First-principles data

Task: estimate the GGA-PBE result for hexagonal ordered Mg₀.₂₅Zn₀.₇₅ (space group #194) (remark: doubtful: the cell and its end members may not have kept one structure).
Answer: enthalpy of mixing ΔH_mix with respect to pure P63/mmc magnesium and P63/mmc zinc -63.77 meV/atom

Q: What does PW91 give for orthorhombic ordered Mg₀.₅Zn₀.₅ (space group #51) (remark: doubtful: it includes the strain energy of another functional's geometry)?
A: The enthalpy of mixing ΔH_mix with respect to pure P63/mmc magnesium and P63/mmc zinc is -95.89 meV/atom.